Simulation summary

GaN (gallium nitride), As–As defect pair (As_{N}–As_{N}), charge +1, spin 1/2, about Cs symmetry, nucleus: As with 4 Ga at 2.28 to 2.34 Å, part of the defect and with the most spin, mean of 2 alike
functional: HSE06
remark: the isotropic part lacks core polarization; in a test radical the isotropic part was over 25% off the all-electron value
⁷⁵As isotropic hyperfine coupling constant a_iso: 140 MHz
⁷⁵As anisotropic hyperfine constant b (A∥ = a + 2b): 115 MHz

hydroxylated monoclinic ZrO2(-111), with 4.5 bridging OH per nm², Cl atom (bonded to Si, and to Zr of the surface; accepting an H bond from O) of intact adsorbed SiH2Cl2, coverage 0.75 per nm²
functional: r²SCAN+rVV10
remark: at best metastable, as a reacted form is lower; a bond of the surface opens
bond length d(Cl-Si): 2.37 Å
Cl(adsorbate)-Zr(surface) bond distance: 2.83 Å
H···A contact length of the accepted hydrogen bond (D = O): 2.31 Å
height above the topmost non-hydrogen atom of the adsorbate-free surface: 1.1 Å

TiBr₄* + H* → TiBr₃* + HBr* step on Si-terminated TiSi₂(111) in the C54 structure at 17.6 nm⁻² H precoverage, 1.36 nm² cell
functional: r²SCAN+rVV10//rev-vdW-DF2
remark: the same calculation in rev-vdW-DF2 missed its lab check on clean surfaces' barriers; the surface itself rearranges; an adsorbed state may be short-lived; the layer has a lower arrangement that the search missed; the barrier may be too high, as the path starts above the reactants' lowest state; the layer rearranges into a higher form than its reference, and a lower one may exist; the search may have missed a lower arrangement of the layer; may include a further rebuilding of the surface; the path's real top is probably higher; only an estimate, as no saddle converged
reaction barrier referenced to the separately adsorbed reactants: 2.48 eV

VN (vanadium nitride) (P-6m2), Pd-on-N substitution, rich limits set by the pure elements or spontaneous vacancies, ignoring other compounds
functional: r2SCAN
remark: not checked against measurements
Pd impurity formation energy in the V-rich limit, referenced to bulk Pd: 7.20 eV
Pd impurity formation energy in the N-rich limit, referenced to bulk Pd: 9.91 eV

amorphous In-Zn oxide (In:Zn = 1:5), O atom (bonded to 1 In and 3 Zn; 2.40 Å from the defect) at an O vacancy (charge +2; the missing O was bonded to 1 In and 2 Zn; nearest metals In at 2.1 Å, Zn at 2.3 Å, Zn at 2.4 Å, Zn at 3.1 Å and Zn at 3.1 Å)
functional: LAK on r²SCAN geometries
remark: such values missed their lab check; a learned potential made the glass
¹⁷O QCC (C_Q): -2.85 MHz

uncovered (0001) face of cobalt, surface Co atom (bonded to 9 Co, and to Cl of the adsorbate; 0.1 Å above the adsorbate-free surface's top heavy atom; one of 4 alike) beside intact adsorbed WCl5, coverage 1.19 per nm²
functional: r²SCAN ΔSCF on r²SCAN+rVV10 geometries
remark: its lab check passed, but had no case like this; its calibration, in a metal, may not carry over; about the mean of a spin-split line
EB(Co 2p3/2) (EF = 0, calibrated to one experimental line): 778.22 eV

the reaction Ru(CH2CHCHCH2)(CO)3* → Ru(CO)3* + CH2CHCHCH2* on Ru(0001) precovered with 7.5 CO per nm², 1.59 nm² cell
functional: harmonic transition-state theory on RPBE//rev-vdW-DF2
remark: the saddle has no imaginary mode on a rigid slab; may be too fast, as any rise to the separated fragments isn't counted; the reactant is unbound in this method, so this means little
log10 kf(200 °C) in s⁻¹: -5.1
log10 kf(300 °C) in s⁻¹: -1.8
log10 kf(400 °C) in s⁻¹: 0.6

fluorinated α-Al2O3(1-102), with 8.2 terminal F and 8.2 bridging F per nm², surface F atom (bonded to 2 Al; 0.1 Å below the adsorbate-free surface's top heavy atom) beside reacted HfCl4 (split into Cl3Hf (on F) and Cl (on Al)), coverage 0.82 per nm²
functional: PBEsol ΔSCF on r²SCAN+rVV10 geometries
remark: its lab check passed, but had no case like this; the surface is metastable, as it has a lower form; other products may be lower
binding energy Eb of the fluorine 1s level with respect to the vacuum level of the surface without adsorbates (calibrated to one measured line): 696.37 eV

HfO₂ (hafnium oxide) (Pca2₁), Al–Sc defect pair (Al_{Hf}–Sc_{Hf}), charge -1, spin 1/2, about C1 symmetry, nucleus: Sc with 7 O at 2.04 to 2.57 Å, part of the defect, 2.57 Å from the atom with the most spin
functional: HSE06
remark: transition-metal guests' couplings missed their lab check; this charge is never the stable one; the electron may be partly the host's own
⁴⁵Sc principal hyperfine coupling constant (smallest in magnitude): -2.23 MHz
principal ⁴⁵Sc hyperfine coupling constant (second largest in magnitude): -5.96 MHz
principal ⁴⁵Sc hyperfine coupling constant (largest in magnitude): -6.08 MHz
⁴⁵Sc contact hyperfine coupling due to core spin polarization: 0.31 MHz

the reaction Ni(CH3CH(CH2)CH3)Cl* → NiCl* + CH3CH(CH2)CH3* on Al-terminated Ni2Al3(10-11)
functional: r²SCAN+rVV10//rev-vdW-DF2
remark: this method puts whole depositions too far uphill
reaction energy with each species adsorbed separately: -0.26 eV

amorphous multicomponent oxide with In, Ga and Zn cations in a mole ratio of 3:2:1, O atom (bonded to 1 In and 3 Zn at 1.95 to 2.25 Å), defect-free, quenched sample 7
functional: LAK on r²SCAN geometries
remark: such values missed their lab check; a learned potential made the glass; the sign means little, as η is near 1
¹⁷O QCC (C_Q): -1.98 MHz

4H-silicon carbide, Mo-on-Si substitution, 4H polytype, quasi-cubic (k) Si site, charge +1, 1 unpaired electron
functional: r²SCAN + T-matrix
remark: not checked against measurements; the defect's scattering is probably a little low; a charged defect's resonance can depend on the cell's size; leaves out scattering by the defect's spin or reorientation; rough, as its electronic state depends on the k-points
lowest frequency of resonant phonon scattering, identified from phase shifts, sharp or broad: 4.1 THz

gaseous GaFBr, name: bromofluorogallium
functional: G0W0@ωB97X-D3(BJ)//ωB97X-D3(BJ)
remark: not checked against measurements
BE of occupied level 7 (levels counted from the highest, degeneracies grouped): 15.9 eV
BE of occupied level 8 (levels counted from the highest, degeneracies grouped): 16.5 eV
BE of occupied level 9 (levels counted from the highest, degeneracies grouped): 24.1 eV
BE of occupied level 10 (levels counted from the highest, degeneracies grouped): 24.4 eV
BE of occupied level 11 (levels counted from the highest, degeneracies grouped): 27.8 eV
BE of occupied level 12 (levels counted from the highest, degeneracies grouped): 27.9 eV

B-doped silica glass with B/Si = 4/15 (simulated as Si₃₀B₈O₇₂), one N2 molecule, at one cell's bottleneck, in a ring of 8 Si, 2 B and 10 O atoms, centred 1.86 Å from the nearest atom of the undisturbed glass, closest contact N to O 2.54 Å
functional: PBE0-D3(BJ) on r²SCAN+rVV10 geometries
remark: not checked against measurements; the glass is a bond-switching model
percolation barrier for permeation through the glass, measured from the free gas: 1.12 eV
diffusion energy barrier ΔE_diff (top of the easiest pathway through the glass, with the lowest-energy site as zero): 1.41 eV

reaction Hf(CH3O)(MeCp)2(CH3)* → Hf(CH3O)(MeCp)(CH3)* + (MeCp)* on Si-terminated HfSi(210) (axes b < c < a)
functional: RPBE//rev-vdW-DF2
remark: this method puts whole depositions too far uphill
reaction energy with each species adsorbed separately: -1.05 eV

Zn at the Σ19 (331)[1-10] symmetric tilt grain boundary in fcc Cu, substituting for Cu, 0.9 solute atoms per nm²
functional: LAK + Landauer transport
remark: the same calculation in r2SCAN missed its lab check on pure metals' clean boundaries; may not be converged
RA_doped − RA_clean: 0.001 fΩ m²
RA product: 0.265 fΩ m²
1 − T̄ (T̄ = mean electron transmission probability): 23.4 %
Landauer conductance per unit area: 0.8832 ×10¹⁵ S/m²

Ag at the Σ17 (530)[001] symmetric tilt grain boundary in bcc Mo, substituting for Mo, 3.46 solute atoms per nm²
functional: r²SCAN + Landauer transport
remark: this method missed its lab check on pure metals' clean boundaries; may not be converged
RA_doped − RA_clean: 0.065 fΩ m²
RA product: 0.925 fΩ m²
1 − T̄ (T̄ = mean electron transmission probability): 52.6 %
Landauer conductance per unit area: 0.5685 ×10¹⁵ S/m²

Si–O bond cleavage in Si(OH)₂F-OSiH₃ (a cluster model of SiO₂) by HF in aqueous solution, 2 further explicit waters, etchant at 1 mol/L, associative path
functional: LC-ωPBE-D3(BJ)/SMD//B3LYP-D4
remark: this method missed its lab check
G_rel of the product complex (25 °C, reference: infinitely separated reactants): 18.1 kJ mol⁻¹

sphalerite-structure GaN:(Be,Zr) with 8.33 at.% Be and 8.33 at.% Zr relative to all cations, stress-free, one quasi-random Ga40Be4Zr4N48 cell
functional: r²SCAN+rVV10
volume per cation: 22.66 Å3

exchange reaction TaH₂(CH₃)Cl₂(g) + SiH₄(g) → TaH₃Cl₂(g) + SiH₃CH₃(g)
functional: transition-state theory with Eckart tunneling on ωB97M-V//ωB97X-D3(BJ)
remark: not checked against measurements
log10 of the high-pressure-limit rate constant (cm³ molecule⁻¹ s⁻¹) at 100 °C: -26.3
log10 of the high-pressure-limit rate constant (cm³ molecule⁻¹ s⁻¹) at 200 °C: -23.7
log10 of the high-pressure-limit rate constant (cm³ molecule⁻¹ s⁻¹) at 300 °C: -22.0
log10 of the high-pressure-limit rate constant (cm³ molecule⁻¹ s⁻¹) at 400 °C: -20.8

reaction Mo((CH3)3CN)2(N(CH3)2)2* → Mo(CH3C(CH2)(CH3)N)((CH3)3CN)(N(CH3)2)2* + H* on Si-terminated Mo3Si(110)
functional: optB88-vdW//rev-vdW-DF2
remark: this method puts whole depositions too far uphill
reaction energy with each species adsorbed separately: 0.08 eV

gaseous HfCpCl3, name: trichloro(cyclopentadienyl)hafnium
functional: binary-encounter-Bethe (BEB) theory on G0W0 levels//ωB97X-D3(BJ)
remark: not checked against measurements
total electron ionization cross section at 10 eV: 0.00988 Å²
total electron ionization cross section at 12 eV: 0.708 Å²
total electron ionization cross section at 15 eV: 4.01 Å²
total electron ionization cross section at 20 eV: 10.1 Å²
total electron ionization cross section at 30 eV: 18.3 Å²
total electron ionization cross section at 50 eV: 24.6 Å²

product complex of the gas-phase ligand exchange Ru(Me-amd)2(CO)2 + SiH2I2 → Ru(Me-amd)I(CO)2 + SiH2IN(C(CH3)(NCH3))(CH3), singlet; Me-amd: N,N'-dimethylacetamidinate
functional: ωB97M-V//ωB97X-D3(BJ)
remark: not checked against measurements
enthalpy relative to the separated reactants at 298 K: -127.9 kJ mol⁻¹

gas-phase reaction Ru(EtCp)(dmpd) + Si(NH2)4 → Ru(EtCp)(NH2) + Si(NH2)3(CH(C(CH2)(CH3))2), second reactant: a molecular model of an amino group; surface modeled: silicon nitride; dmpd: 2,4-dimethylpentadienyl
functional: PBE0-D3(BJ)//ωB97X-D3(BJ)
remark: not checked against measurements; another of the model's groups binds in the highest saddle, which may lie too low
relative enthalpy ΔH of the singlet TS in step 2 of 2 at 298 K (separated reactants as zero): 208.1 kJ mol⁻¹